{"formula": "wurtzite GaN", "sg": "P63mc", "case": "Li on Ga's site next to a vacancy of N, net spin 0 μB at charge +1 and 1 μB at charge 0", "xc": "HSE", "remark": "one charge is never the lowest (negative U)", "(1+/0) CTL above the VBM [eV]": 1.40, "(1+/0) CTL below the CBM [eV]": 1.82}
{"formula": "interstitial H inside the layer in free-standing monolayer 2H-MoS2", "xc": "dielectric-dependent range-separated hybrid r2SCAN", "remark": "the same atoms are lower as another defect; such values missed their lab check", "(1+/0) CTL above the VBM [eV]": 1.78, "(1+/0) CTL below the CBM [eV]": 0.98, "absolute (+1/0) transition level (vacuum level = 0) [eV]": -4.88}
{"formula": "an extra Sr atom in amorphous Si3N4", "case": "mean over cells' lowest sites", "xc": "r²SCAN", "remark": "not checked against measurements; a learned potential made the glass; the guest binds to a flaw of the glass in some cells; a charge between them is left out, as it didn't stay on the guest", "(2+/0) CTL above the VBM [eV]": 1.42}
{"formula": "diamond cubic Si", "sg": "Fd-3m", "case": "interstitial Tc, net spin 0 μB at charge +1 and 1 μB at charge 0", "xc": "DD-r2SCAN", "(1+/0) CTL above the VBM [eV]": 0.56, "(1+/0) CTL below the CBM [eV]": 0.59}
{"formula": "CuAu-type In₀.₅Ga₀.₅As", "case": "gallium-site technetium, net magnetization 1 μB (q = +1), 0 μB (q = 0)", "xc": "HISS", "remark": "this method missed its lab check", "(1+/0) CTL above the VBM [eV]": 0.29, "(1+/0) CTL below the CBM [eV]": 0.65}
{"formula": "β-Si3N4", "sg": "P63/m", "case": "Ge on Si's site next to a vacancy of N, on the N site with 3 Si neighbours at a mean 1.74 Å, net spin 0 μB at charge -1 and 1 μB at charge -2, in a metastable form at charge -1", "xc": "HSE", "(1-/2-) CTL above the VBM [eV]": 4.70, "(1-/2-) CTL below the CBM [eV]": 1.06}
{"formula": "diamond-cubic Ge", "case": "substitutional Cr impurity (Cr_{Ge}), spin-polarized, total moment 3 μB at charge state -1 and 4 μB at charge state -2", "xc": "r²SCAN", "remark": "one charge would lose its carrier to a band; this level is far from its measurements; this method missed its lab check", "(1-/2-) CTL above the VBM [eV]": 0.67, "(1-/2-) CTL below the CBM [eV]": -0.23, "lab value": "Ge (Fd-3m): defect level above the valence band = 0.12 eV (for Cr, acceptor, second ionization level (E2)), defect level below the conduction band = 0.364 eV (single crystal, for Cr, substitutional, acceptor, 2-/3-, apparent activation energy, DLTS)"}
{"formula": "an adatom of Zr on free-standing monolayer 2H-WS2", "xc": "r2SCAN+rVV10 + spin-orbit coupling", "remark": "such values missed their lab check", "(2+/1+) CTL above the VBM [eV]": -0.13, "(2+/1+) CTL below the CBM [eV]": 1.84, "absolute (+2/+1) transition level (vacuum level = 0) [eV]": -5.85}
{"formula": "cubic Mg1 O1", "sg": "#225", "case": "Hf on the Mg site (Hf_{Mg}), energetically preferred configuration in each charge state", "xc": "r²SCAN", "remark": "not checked against measurements", "(2+/1+) CTL above the VBM [eV]": 4.80, "dε(+2/+1)/dP, referenced to the VBM [meV/GPa]": -8, "pressure coefficient of the (+2/+1) transition level relative to the conduction band, as depth below the CBM [meV/GPa]": 69}
{"formula": "alpha-SnO", "sg": "P4/nmm", "case": "interstitial Mo", "xc": "HSE", "remark": "an unsure finite-size correction; a lower state may be missing; less sure for a partly filled d or f shell; a charge may not be stable; this method missed its lab check", "(2+/1+) CTL above the VBM [eV]": 0.04, "(2+/1+) CTL below the CBM [eV]": 0.30}
{"formula": "bixbyite Dy2O3", "case": "C on the O site (C_{O})", "xc": "r2SCAN with HSE06 band edges", "remark": "the host's gap may be too narrow; 4f levels left out", "(2+/0) CTL above the VBM [eV]": 2.97, "(2+/0) CTL below the CBM [eV]": 2.48, "(0/1-) CTL above the VBM [eV]": 3.43, "(0/1-) CTL below the CBM [eV]": 2.02, "(1-/2-) CTL above the VBM [eV]": 4.18, "(1-/2-) CTL below the CBM [eV]": 1.27}
{"formula": "monoclinic Al7 Ga1 N8", "sg": "#8", "case": "Si on the Al site (Si_{Al}), ordered compound, not a random alloy, Wyckoff site 4b, 4 × N at d_avg = 1.89 Å", "xc": "HSE06 + a hydrogenic model with r2SCAN's band mass", "remark": "the host's gap may be too narrow; this method missed its lab check", "(1+/0) CTL above the VBM [eV]": 5.17, "(1+/0) CTL below the CBM [eV]": 0.06}
{"formula": "4H-SiC", "sg": "#186", "case": "Co on the Si site (Co_{Si}), Si_h site, net magnetic moment 4 μB when the charge is -1 and 3 μB when it is -2", "xc": "HISS", "remark": "the spin is unsure; this method missed its lab check", "(1-/2-) CTL above the VBM [eV]": 1.95, "(1-/2-) CTL below the CBM [eV]": 1.73}
{"formula": "O adatom on a freestanding 2H-MoSe2 monolayer", "xc": "dielectric-dependent range-separated hybrid r2SCAN", "remark": "the defect holds the carrier little better than the perfect sheet does; the same atoms are lower as another defect; a charge is only barely stable; such values missed their lab check", "(0/1-) CTL above the VBM [eV]": 2.41, "(0/1-) CTL below the CBM [eV]": 0.02, "absolute (0/-1) transition level (vacuum level = 0) [eV]": -3.57}
{"formula": "B-Ta2O5", "sg": "#15", "case": "Ir on the Ta site (Ir_{Ta})", "xc": "G₀W₀@r2SCAN + r2SCAN relaxation energies", "remark": "spin-orbit coupling matters here, and is left out; less sure for a partly filled d or f shell; the host's gap is unsure; not converged with the cell's size; not checked against measurements", "(1-/2-) CTL above the VBM [eV]": 2.74}
{"formula": "zinc-blende BAs", "case": "vacancy on the B sublattice (V_{B}), energetically preferred configuration in each charge state", "xc": "r²SCAN", "remark": "the spin is unsure; not checked against measurements", "(1-/2-) CTL above the VBM [eV]": 0.90, "dε(-1/-2)/dP, referenced to the VBM [meV/GPa]": -1, "pressure coefficient of the (-1/-2) transition level relative to the conduction band, as depth below the CBM [meV/GPa]": -6}
{"formula": "sinoite (Si2N2O)", "case": "C on the N site (C_{N}), energetically preferred configuration in each charge state", "xc": "DD-r2SCAN", "remark": "not checked against measurements", "(1+/0) CTL above the VBM [eV]": 0.74, "dε(+1/0)/dP, referenced to the VBM [meV/GPa]": 16, "pressure coefficient of the (+1/0) transition level relative to the conduction band, as depth below the CBM [meV/GPa]": 47}
{"formula": "α-GeSe", "case": "Ta on the Ge site (Ta_{Ge})", "xc": "DD-RSH-CAM", "remark": "spin-orbit coupling matters here, and is left out; less sure for a partly filled d or f shell; a charge may not be stable", "(3+/2+) CTL above the VBM [eV]": 0.21, "(3+/2+) CTL below the CBM [eV]": 1.08, "(2+/1+) CTL above the VBM [eV]": 0.36, "(2+/1+) CTL below the CBM [eV]": 0.93, "(1+/0) CTL above the VBM [eV]": 0.56, "(1+/0) CTL below the CBM [eV]": 0.73}
{"formula": "cubic SrTiO3", "sg": "Pm-3m", "case": "interstitial Co", "xc": "HSE06 + a hydrogenic model with r2SCAN's band mass", "remark": "a lower state may be missing; less sure for a partly filled d or f shell; the host's gap is unsure; this method missed its lab check", "(1+/0) CTL above the VBM [eV]": 3.33, "(1+/0) CTL below the CBM [eV]": 0.00}
{"formula": "Se-substitutional P in freestanding ML 2H-WSe2", "xc": "dielectric-dependent range-separated hybrid r2SCAN", "remark": "such values missed their lab check", "(0/1-) CTL above the VBM [eV]": 0.86, "(0/1-) CTL below the CBM [eV]": 1.71, "absolute (0/-1) transition level (vacuum level = 0) [eV]": -4.90}
{"formula": "cubic C", "sg": "#227", "case": "H interstitial (H_{i}), spin-polarized, total moment 0 μB at charge state +1 and 1 μB at charge state 0", "xc": "DD-r2SCAN", "(1+/0) CTL above the VBM [eV]": 1.55, "(1+/0) CTL below the CBM [eV]": 4.04}
{"formula": "O adatom on free-standing monolayer GeS (puckered)", "xc": "r2SCAN+rVV10", "remark": "one charge is never the lowest in HSE06 (negative U); an unsure charge correction; such values missed their lab check", "(1-/2-) CTL above the VBM [eV]": 1.68, "(1-/2-) CTL below the CBM [eV]": 0.30, "absolute (-1/-2) transition level (vacuum level = 0) [eV]": -3.66}
{"formula": "interstitial O in a non-crystalline In-Ga-Zn mixed oxide (In:Ga:Zn = 2:1:1 by moles of metal)", "case": "at a site where it rests at charge 0 as a peroxide ion, with O bonded to In at 2.25 Å, In at 2.38 Å, In at 2.43 Å, and O bonded to In at 2.27 Å, Ga at 2.34 Å, In at 2.47 Å", "xc": "HSE", "remark": "a learned potential made the glass; not checked against measurements, and a related check on crystals missed; one site in one model; includes a lasting rearrangement of the glass", "(0/2-) CTL above the VBM [eV]": 1.59}
{"formula": "extra Mo atom in amorphous SiO2 with one OH group per six Si", "case": "mean over the most stable site of each cell", "xc": "r²SCAN", "remark": "not checked against measurements; the glass is a bond-switching model", "(3+/2+) CTL above the VBM [eV]": 0.42, "(2+/1+) CTL above the VBM [eV]": 1.66, "(1+/0) CTL above the VBM [eV]": 3.16}
{"formula": "nitrogen substituting for oxygen in amorphous InGaZnO4", "case": "oxygen site, original nearest neighbors: Zn 1.97 Å, In 2.06 Å, In 2.20 Å, In 2.21 Å", "xc": "r²SCAN", "remark": "a learned potential made the glass; not checked against measurements, and a related check on crystals missed; one site in one model", "(1+/1-) CTL above the VBM [eV]": 0.08}
{"formula": "α-quartz SiO2", "sg": "#154", "case": "Sb on the Si site (Sb_{Si}), energetically preferred configuration in each charge state", "xc": "HSE", "remark": "not checked against measurements", "(1+/0) CTL above the VBM [eV]": 3.56, "dε(+1/0)/dP, referenced to the VBM [meV/GPa]": 93, "pressure coefficient of the (+1/0) transition level relative to the conduction band, as depth below the CBM [meV/GPa]": 12}
{"formula": "monoclinic Al7 B1 N8", "sg": "#8", "case": "As interstitial (As_{i}), ordered alloy", "xc": "G₀W₀@r2SCAN + r2SCAN relaxation energies", "remark": "a lower state may be missing; an unsure finite-size correction; the host's gap may be too narrow; not converged with the cell's size; not checked against measurements", "(3+/2+) CTL above the VBM [eV]": 2.45}
{"formula": "zinc-blende BP", "sg": "#216", "case": "O on the P site (O_{P})", "xc": "r2SCAN with HSE06 band edges", "remark": "this method missed its lab check", "(1+/0) CTL above the VBM [eV]": 0.75, "(1+/0) CTL below the CBM [eV]": 1.21}
{"formula": "Zr on Se's site in free-standing monolayer 1T-ZrSe2", "xc": "dielectric-dependent range-separated hybrid r2SCAN", "remark": "the same atoms are lower as another defect; such values missed their lab check", "(2+/1+) CTL above the VBM [eV]": 1.02, "(2+/1+) CTL below the CBM [eV]": 0.81, "absolute (+2/+1) transition level (vacuum level = 0) [eV]": -5.48}
{"formula": "HfZrO4", "sg": "P21", "case": "C on Zr's site, an ordered alloy", "xc": "HSE", "remark": "the host's gap may be too narrow", "(0/2-) CTL above the VBM [eV]": 4.27, "(0/2-) CTL below the CBM [eV]": 1.48}
{"formula": "free-standing 1T-SnS2 monolayer with Cu at the Sn site", "xc": "HSE", "remark": "such values missed their lab check", "(0/1-) CTL above the VBM [eV]": 1.48, "(0/1-) CTL below the CBM [eV]": 1.04, "absolute (0/-1) transition level (vacuum level = 0) [eV]": -5.96, "(1-/2-) CTL above the VBM [eV]": 2.42, "(1-/2-) CTL below the CBM [eV]": 0.11, "absolute (-1/-2) transition level (vacuum level = 0) [eV]": -5.02}
{"formula": "α-Al2O3", "sg": "#167", "case": "vacancy on the O sublattice (V_{O}), spin-polarized, total moment 1 μB at charge state +1 and 0 μB at charge state 0", "xc": "DD-r2SCAN", "(1+/0) CTL above the VBM [eV]": 5.29, "(1+/0) CTL below the CBM [eV]": 4.85}